At the r2SCAN level, tetragonal barium bismuth selenide (Ba₄BiSe₂) (space group I4₁/amd) shows a unit-cell edge length a of 10.68 Å and a cell length c of 10.46 Å.
According to r2SCAN, BaZnCdGa2 (space group C2) has a unit-cell edge length a of 6.470 Å, a b of 11.25 Å, a cell length c of 4.544 Å, a calculated density of 6.412 g cm⁻³, a mean NN distance of 2.834 Å and an average distance from Zn to its 5 nearest neighbors of 2.707 Å.
At the r2SCAN level, BaCaMgAu2 (space group I-4m2) shows a unit-cell edge length a of 4.630 Å and a cell length c of 13.09 Å.
According to r2SCAN, orthorhombic strontium sulfide (SrS₃) (space group Aea2) has a unit-cell edge length a of 6.923 Å, a b of 8.128 Å, a cell length c of 7.165 Å, a calculated density of 3.028 g cm⁻³, a mean NN distance of 2.305 Å and a mean nearest-neighbor distance dNN(S) of 2.072 Å.